Simulation summary

We ran DFT (PBEsol) on AgGaTeSe (#24) and found that its formation energy is -0.28 eV per atom. When neutral Ru on the Ir site in W<sub>3</sub>Mo<sub>3</sub>RuIr (#146) (32-atom cell) is calculated with r2SCAN+SOC, the D(E) averaged from about 0.4 eV below to about 0.4 eV above E<sub>F</sub> is 0.946 states/eV per atom. We ran r2SCAN meta-GGA on the (110) surface of PtNiAl<sub>2</sub> (#225) (10.5 Å film) and found that its vacuum work function is 4.84 eV. We ran BEEF-vdW on Fe substituting for V in Sr3HfV2O9 (P-3m1) (1 in 4) (remark: doubtful: the run may have ended in a false, metastable or unconverged electronic or spin state) and found that its D(E) averaged from about 0.4 eV below to about 0.4 eV above E<sub>F</sub> is 0.304 states/eV per atom, its spin polarisation in the vicinity of the Fermi level is 26.56 %, its net μ<sub>spin</sub> per cell is 1.552 Bohr magnetons and its largest single-site spin moment (m<sub>max</sub>) is 0.794 Bohr magnetons. We ran r2SCAN meta-GGA on the (11-20) surface of PtFeO<sub>2</sub> (#166) (4.2 Å film) and found that its magnetic moment is 0.99 Bohr magnetons per atom. We ran r2SCAN+D3(BJ) on Hg<sub>3</sub>InGa<sub>2</sub>Te<sub>3</sub>I<sub>3</sub> (#157) and found that its hole effective mass m<sub>h</sub>* harmonically averaged over directions is 0.346 m_0, its Hill shear modulus is 11.25 GPa, its VRH Young's modulus is 28.58 GPa, its HgGaTeI–HgInTeI mixing energy (P3m1 endmembers as reference) is 0.302 meV per atom and its Hill-averaged Poisson ratio is 0.270. We ran MS-PBEl on Bf-TiB and found that its calculated energy band gap is 0.00 eV. In the lab, TiB (Pnma) shows a band gap of 0 eV (a metal, no gap). We ran DFT (PBEsol) on the (100) surface of CdHg4S2Se3 (Imm2) (4.3 Å film) and found that its γ<sub>surf</sub> is 0.20 J m⁻². When Sr at the Ca position in hR6-CaSi<sub>2</sub> (1 in 8) is calculated with LAK (remark: doubtful: it includes the strain energy of another functional's geometry), the substitution energy is 0.11 eV. We ran r2SCAN+SOC on Ti substituting for Mo in MoP2 (Cmc21) (1 in 12) (remark: doubtful: it includes the strain energy of another functional's geometry) and found that its substitution energy is -0.61 eV. When MnFe<sub>4</sub>PtNi<sub>4</sub> (#99) is calculated with DFT (PBEsol), the D(E) averaged from about 0.2 eV below to about 0.2 eV above E<sub>F</sub> is 0.835 states/eV per atom, the spin polarisation in the vicinity of the Fermi level is -7.90 %, the Hill shear modulus is 109.1 GPa, the VRH Young's modulus is 277.4 GPa, the c<sub>11</sub> is 394.8 GPa and the c<sub>12</sub> is 50.24 GPa. When the (110) surface of Ti<sub>4</sub>FePd<sub>3</sub> (#123) (10.0 Å film) is calculated with r2SCAN meta-GGA, the γ<sub>surf</sub> is 1.95 J m⁻². We ran HSE06 hybrid DFT on the (110) surface of Sc<sub>3</sub>Au<sub>2</sub>Cu (#123) (9.4 Å film) and found that its vacuum work function is 3.70 eV. We ran HSE06 hybrid DFT on the (100) surface of Sr<sub>2</sub>MgRhO<sub>6</sub> (#87) (8.3 Å film) (remark: not the ground state; doubtful: it includes the strain energy of another functional's geometry) and found that its γ<sub>surf</sub> is 1.06 J m⁻². When LaPtPdAl2 (P4/nmm) is calculated with r2SCAN+SOC, the formation energy is -1.07 eV per atom. We ran optB88-vdW on Zr at the Hf position in HfNiAuAl (#164) (1 in 8) and found that its D(E) averaged from about 0.4 eV below to about 0.4 eV above E<sub>F</sub> is 0.459 states/eV per atom. When neutral Te on the S site (site 1 of 2) in Sn<sub>4</sub>S<sub>6</sub>SeTe (#160) (24-atom cell) is calculated with r2SCAN meta-GGA, the mean outward displacement of first-shell atoms from the defect site is 0.060 Å and the max. displacement of host atoms is 0.097 Å. We ran PET-OMat-S (machine-learned potential) on a neutral vacant Au site (site 1 of 4) in Mg<sub>2</sub>MnAu<sub>9</sub> (#123) (24-atom cell, from the pure elements) and found that its ΔE<sub>f</sub> is 0.72 eV. When the (100) surface of BaAgGa3 (I4mm) (9.0 Å film) is calculated with BEEF-vdW (remark: doubtful: it includes the strain energy of another functional's geometry), the γ<sub>surf</sub> is 0.64 J m⁻². We ran r2SCAN+D3(BJ) on a free-standing 2D crystal of ZrTeS<sub>4</sub> (#12) (3 layers) and found that its hole effective mass m<sub>h</sub>* harmonically averaged over directions is 0.244 m_0. When a neutral interstitial He atom in Y<sub>8</sub>CP<sub>3</sub>Se<sub>3</sub> (#166) (30-atom cell, from the pure elements) is calculated with r2SCAN meta-GGA, the ΔE<sub>f</sub> is 0.82 eV. When CrSb3Se4S4 (C2/m) is calculated with r2SCAN+rVV10, the average distance d<sub>avg</sub> from S to the 3 nearest atoms is 2.540 Å and the average distance d<sub>avg</sub> from Se to the 3 nearest atoms is 2.692 Å. When the (010) surface of SrSO<sub>3</sub> (#11) (7.9 Å film) is calculated with HSE06@PBE, the calculated energy band gap is 5.20 eV. When a neutral vacant H site in LiH<sub>2</sub>SeI (#51) (40-atom cell) is calculated with DFT (PBEsol), the net μ<sub>spin</sub> per cell is 1 Bohr magnetons and the largest single-site spin moment (m<sub>max</sub>) is 0.177 Bohr magnetons.